First-principles data

With r²SCAN, we obtain for Gd2Tl (P63/mmc) a Drude plasma energy ħΩ_p of 1.99 eV, a Fermi-surface rms average of v$_F$ of 2.28 ×10⁵ m/s, a resistivity–mean free path product (ρλ) of 32.1 ×10⁻¹⁶ Ω m², a lowest plasma frequency ω$_p$ of 1.86 eV, a maximum Drude plasma frequency of 2.22 eV and a ρ$_{0λ}$ along the best axis of 27.8 ×10⁻¹⁶ Ω m². With r²SCAN, we obtain for Y$_2$Rh$_6$SiB (Fm$\bar{3}$m) a Drude plasma energy ħΩ_p of 2.73 eV, a Fermi-surface rms average of v$_F$ of 2.48 ×10⁵ m/s and a resistivity–mean free path product (ρλ) of 18.5 ×10⁻¹⁶ Ω m². With r²SCAN, we obtain for filled skutterudite TbFe4P12 a Drude plasma energy ħΩ_p of 1.60 eV, a Fermi-surface rms average of v$_F$ of 1.72 ×10⁵ m/s and a resistivity–mean free path product (ρλ) of 38.7 ×10⁻¹⁶ Ω m². With r²SCAN, we obtain for Sc$_4$Pt$_5$ (P6$_3$/mcm) a Drude plasma energy ħΩ_p of 3.30 eV, a Fermi-surface rms average of v$_F$ of 3.99 ×10⁵ m/s, a resistivity–mean free path product (ρλ) of 19.4 ×10⁻¹⁶ Ω m², a lowest plasma frequency ω$_p$ of 3.19 eV, a maximum Drude plasma frequency of 3.50 eV and a ρ$_{0λ}$ along the best axis of 18.5 ×10⁻¹⁶ Ω m². Calculations on Ta$_3$Ru$_5$B$_2$ (P4/mbm) with r²SCAN yield a Drude plasma energy ħΩ_p of 2.63 eV, a Fermi-surface rms average of v$_F$ of 5.37 ×10⁵ m/s, a resistivity–mean free path product (ρλ) of 40.9 ×10⁻¹⁶ Ω m², a lowest plasma frequency ω$_p$ of 0.83 eV, a maximum Drude plasma frequency of 4.40 eV and a ρ$_{0λ}$ along the best axis of 15.3 ×10⁻¹⁶ Ω m². With r²SCAN, we obtain for Cu5Si2S7 (C2) a Drude plasma energy ħΩ_p of 1.54 eV, a Fermi-surface rms average of v$_F$ of 1.72 ×10⁵ m/s, a resistivity–mean free path product (ρλ) of 39.1 ×10⁻¹⁶ Ω m², a lowest plasma frequency ω$_p$ of 1.14 eV, a maximum Drude plasma frequency of 1.78 eV and a ρ$_{0λ}$ along the best axis of 28.3 ×10⁻¹⁶ Ω m². Calculations on La4AuAsS2 (P2/m) with r2SCAN+rVV10 yield a Drude plasma energy ħΩ_p of 2.29 eV, a Fermi-surface rms average of v$_F$ of 2.87 ×10⁵ m/s, a resistivity–mean free path product (ρλ) of 28.6 ×10⁻¹⁶ Ω m², a lowest plasma frequency ω$_p$ of 1.98 eV, a maximum Drude plasma frequency of 2.60 eV and a ρ$_{0λ}$ along the best axis of 22.0 ×10⁻¹⁶ Ω m². With r²SCAN, we obtain for SrPd$_4$P$_2$ (P4$_2$/mnm) a Drude plasma energy ħΩ_p of 3.54 eV, a Fermi-surface rms average of v$_F$ of 4.10 ×10⁵ m/s, a resistivity–mean free path product (ρλ) of 17.9 ×10⁻¹⁶ Ω m², a lowest plasma frequency ω$_p$ of 3.01 eV, a maximum Drude plasma frequency of 4.42 eV and a ρ$_{0λ}$ along the best axis of 12.3 ×10⁻¹⁶ Ω m². Calculations on Pt2CuIn4 (R-3m) with r²SCAN yield a Drude plasma energy ħΩ_p of 6.57 eV, a Fermi-surface rms average of v$_F$ of 9.32 ×10⁵ m/s, a resistivity–mean free path product (ρλ) of 11.0 ×10⁻¹⁶ Ω m², a lowest plasma frequency ω$_p$ of 5.87 eV, a maximum Drude plasma frequency of 6.90 eV and a ρ$_{0λ}$ along the best axis of 10.3 ×10⁻¹⁶ Ω m². With r²SCAN, we obtain for CaRh2Ga3 (Cmcm) a Drude plasma energy ħΩ_p of 3.81 eV, a Fermi-surface rms average of v$_F$ of 4.89 ×10⁵ m/s, a resistivity–mean free path product (ρλ) of 18.5 ×10⁻¹⁶ Ω m², a lowest plasma frequency ω$_p$ of 3.38 eV, a maximum Drude plasma frequency of 4.17 eV and a ρ$_{0λ}$ along the best axis of 15.6 ×10⁻¹⁶ Ω m². Calculations on SrPtCu$_2$ (Pmmn) with r²SCAN yield a Drude plasma energy ħΩ_p of 3.71 eV, a Fermi-surface rms average of v$_F$ of 5.56 ×10⁵ m/s, a resistivity–mean free path product (ρλ) of 21.4 ×10⁻¹⁶ Ω m², a lowest plasma frequency ω$_p$ of 2.35 eV, a maximum Drude plasma frequency of 4.66 eV and a ρ$_{0λ}$ along the best axis of 15.0 ×10⁻¹⁶ Ω m². Calculations on YMoC$_2$ (Pnma) with r²SCAN yield a Drude plasma energy ħΩ_p of 3.23 eV, a Fermi-surface rms average of v$_F$ of 4.02 ×10⁵ m/s, a resistivity–mean free path product (ρλ) of 20.8 ×10⁻¹⁶ Ω m², a lowest plasma frequency ω$_p$ of 2.66 eV, a maximum Drude plasma frequency of 3.78 eV and a ρ$_{0λ}$ along the best axis of 16.6 ×10⁻¹⁶ Ω m². With r²SCAN, we obtain for YbAuIn$_2$ (Cmcm) a Drude plasma energy ħΩ_p of 3.35 eV, a Fermi-surface rms average of v$_F$ of 4.72 ×10⁵ m/s, a resistivity–mean free path product (ρλ) of 22.1 ×10⁻¹⁶ Ω m², a lowest plasma frequency ω$_p$ of 2.87 eV, a maximum Drude plasma frequency of 4.08 eV and a ρ$_{0λ}$ along the best axis of 15.4 ×10⁻¹⁶ Ω m². Calculations on Hf$_3$NiRhPdAl$_3$ (P$\bar{6}$) with r²SCAN yield a Drude plasma energy ħΩ_p of 3.23 eV, a Fermi-surface rms average of v$_F$ of 4.80 ×10⁵ m/s, a resistivity–mean free path product (ρλ) of 24.6 ×10⁻¹⁶ Ω m², a lowest plasma frequency ω$_p$ of 1.25 eV, a maximum Drude plasma frequency of 5.31 eV and a ρ$_{0λ}$ along the best axis of 9.70 ×10⁻¹⁶ Ω m². Calculations on Sr$_2$Zn$_3$InGe$_4$ (P$\bar{4}$m2) with r²SCAN yield a Drude plasma energy ħΩ_p of 4.96 eV, a Fermi-surface rms average of v$_F$ of 10.6 ×10⁵ m/s, a resistivity–mean free path product (ρλ) of 24.1 ×10⁻¹⁶ Ω m², a lowest plasma frequency ω$_p$ of 0.93 eV, a maximum Drude plasma frequency of 6.03 eV and a ρ$_{0λ}$ along the best axis of 16.4 ×10⁻¹⁶ Ω m². Calculations on Ba$_2$MgReN$_4$ (P2$_1$/m) with r²SCAN yield a Drude plasma energy ħΩ_p of 2.17 eV, a Fermi-surface rms average of v$_F$ of 2.61 ×10⁵ m/s, a resistivity–mean free path product (ρλ) of 31.5 ×10⁻¹⁶ Ω m², a lowest plasma frequency ω$_p$ of 1.58 eV, a maximum Drude plasma frequency of 2.95 eV and a ρ$_{0λ}$ along the best axis of 18.5 ×10⁻¹⁶ Ω m². With r²SCAN, we obtain for ScZrTi (Cmcm) a Drude plasma energy ħΩ_p of 2.79 eV, a Fermi-surface rms average of v$_F$ of 2.53 ×10⁵ m/s, a resistivity–mean free path product (ρλ) of 17.2 ×10⁻¹⁶ Ω m², a lowest plasma frequency ω$_p$ of 1.36 eV, a maximum Drude plasma frequency of 3.58 eV and a ρ$_{0λ}$ along the best axis of 10.9 ×10⁻¹⁶ Ω m². Calculations on Y2Pt3GeSi4 (P-4m2) with r²SCAN yield a Drude plasma energy ħΩ_p of 4.15 eV, a Fermi-surface rms average of v$_F$ of 6.45 ×10⁵ m/s, a resistivity–mean free path product (ρλ) of 19.8 ×10⁻¹⁶ Ω m², a lowest plasma frequency ω$_p$ of 2.73 eV, a maximum Drude plasma frequency of 4.70 eV and a ρ$_{0λ}$ along the best axis of 15.9 ×10⁻¹⁶ Ω m². Calculations on Ti$_{12}$Zn$_3$Ga (P4/mmm) with r²SCAN yield a Drude plasma energy ħΩ_p of 2.44 eV, a Fermi-surface rms average of v$_F$ of 2.09 ×10⁵ m/s, a resistivity–mean free path product (ρλ) of 18.8 ×10⁻¹⁶ Ω m², a lowest plasma frequency ω$_p$ of 2.31 eV, a maximum Drude plasma frequency of 2.69 eV and a ρ$_{0λ}$ along the best axis of 16.9 ×10⁻¹⁶ Ω m². With r2SCAN+rVV10, we obtain for Au$_3$Bi$_5$Sb (P31m) a Drude plasma energy ħΩ_p of 6.87 eV, a Fermi-surface rms average of v$_F$ of 10.3 ×10⁵ m/s, a resistivity–mean free path product (ρλ) of 11.4 ×10⁻¹⁶ Ω m², a lowest plasma frequency ω$_p$ of 6.19 eV, a maximum Drude plasma frequency of 7.19 eV and a ρ$_{0λ}$ along the best axis of 10.7 ×10⁻¹⁶ Ω m². Calculations on CaLaIn (P6$_3$/mmc) with r²SCAN yield a Drude plasma energy ħΩ_p of 1.02 eV, a Fermi-surface rms average of v$_F$ of 2.98 ×10⁵ m/s, a resistivity–mean free path product (ρλ) of 152 ×10⁻¹⁶ Ω m², a lowest plasma frequency ω$_p$ of 0.76 eV, a maximum Drude plasma frequency of 1.41 eV and a ρ$_{0λ}$ along the best axis of 83.6 ×10⁻¹⁶ Ω m². Calculations on orthorhombic Sc2ZnB2 (#65) with r²SCAN yield a Drude plasma energy ħΩ_p of 4.89 eV, a Fermi-surface rms average of v$_F$ of 5.11 ×10⁵ m/s, a resistivity–mean free path product (ρλ) of 11.1 ×10⁻¹⁶ Ω m², a lowest plasma frequency ω$_p$ of 4.28 eV, a maximum Drude plasma frequency of 5.87 eV and a ρ$_{0λ}$ along the best axis of 8.04 ×10⁻¹⁶ Ω m². With r²SCAN, we obtain for ScZr$_3$Pt$_2$ (Pmc2$_1$) a Drude plasma energy ħΩ_p of 2.65 eV, a Fermi-surface rms average of v$_F$ of 3.44 ×10⁵ m/s, a resistivity–mean free path product (ρλ) of 25.8 ×10⁻¹⁶ Ω m², a lowest plasma frequency ω$_p$ of 2.03 eV, a maximum Drude plasma frequency of 3.52 eV and a ρ$_{0λ}$ along the best axis of 15.1 ×10⁻¹⁶ Ω m². With r²SCAN, we obtain for SrPd$_2$Al$_9$ (P6/mmm) a Drude plasma energy ħΩ_p of 4.11 eV, a Fermi-surface rms average of v$_F$ of 6.30 ×10⁵ m/s, a resistivity–mean free path product (ρλ) of 19.9 ×10⁻¹⁶ Ω m², a lowest plasma frequency ω$_p$ of 3.91 eV, a maximum Drude plasma frequency of 4.47 eV and a ρ$_{0λ}$ along the best axis of 17.9 ×10⁻¹⁶ Ω m².